Calculated properties

a shorted capacitor of polar (Pca21) Hf0.5Zr0.5O2 (001) between W(110) electrodes, 8 cation planes thick, ordered alloy, bcc W strained to fit the film, abrupt single-domain model, polarization counted from cubic fluorite, with Mg in place of all the outermost cations and 1 O removed for each outermost cation at its top interface, polarized toward the top interface, at the interface that the polarization points toward | r²SCAN+rVV10 (remark: not checked against measurements; the film became distorted at an interface; the film reconstructed here) | interfacial Mg–W contact density (Mg in the film, W in the electrode): 20.2 per nm² | minimum distance between Mg in the film and W in the electrode: 2.98 Å | average Mg(film)–W(electrode) bond length: 3.26 Å